Calculated properties

amorphous InGaZnO4 with a low mass density of 4.75 g cm⁻³, O atom (bonded to 3 In; to 3 In and 1 Zn without the defect; 2.48 Å from the defect) at an O vacancy (charge +2; the missing O was bonded to 2 In and 1 Zn; nearest metals In at 2.2 Å, Zn at 2.3 Å, In at 2.4 Å, Ga at 3.2 Å and In at 3.5 Å); DFT-r2SCAN (remark: such values missed their lab check; a learned potential made the glass; includes a lasting rearrangement of the glass); ¹⁷O C_Q 3.92 MHz; asymmetry parameter η of the electric field gradient tensor 0.66